crystal & space group & case & method & volume [Å3/atom] \\
\hline
ordered NiGe$_{0.5}$Si$_{1.5}$ & R$\bar{3}$m & - & r²SCAN & 13.6 \\
Cs$_3$Ga$_3$Te$_2$S$_4$ & C2/c & - & r²SCAN & 35.5 \\
NaLiBaGeO$_4$ & I$\bar{4}$ & - & HSE & 13.8 \\
Co5Rh6Si & P4/mmm & no spin & r²SCAN & 12.1 \\